At the r2SCAN meta-GGA level, Y4Zn5Si6 (space group Cmc21) shows a mean net atomic charge of Y from Bader analysis of 1.65 e, a mean net atomic charge of Zn from Bader analysis of 0.03 e and a mean net atomic charge of Si from Bader analysis of -1.13 e.
At the r2SCAN meta-GGA level, orthorhombic Fe1 La4 (space group Fdd2, No. 43) shows a magnetization M of 0.05 μB per atom.
At the r2SCAN meta-GGA level, Na2BeTiS4 (space group I-4) shows a conduction-band effective mass parallel to the ab plane of 2.0 mₑ and an electron effective mass along c of 2.3 mₑ.
At the r2SCAN meta-GGA level, LiTaO3 (space group Pnma) shows a ∂Eg/∂p of 66.3 meV/GPa, a calculated ∂Eg/∂(ln V) of -3.59 eV, a calculated aV (lowest direct gap) of -3.59 eV and a bulk modulus B of 54.2 GPa. Experimentally, LiTaO3 (R3c) has a bulk modulus of 125.9 GPa (single crystal, 298 K, constant E, Reuss value from measured single-crystal elastic constants).